Computed values

With LAK on r2SCAN geometries, we obtain for an O atom (bonded to 1 In, 1 Ga and 1 Zn at 1.82 to 2.13 Å) in low-density non-crystalline InGaZnO$_{4}$ (mass density 4.75 g/cm³) (quenched structure 7, no defects) (remark: such values missed their lab check; a learned potential made the glass) an electric quadrupole coupling constant C_Q of the O-17 nucleus of 4.77 MHz.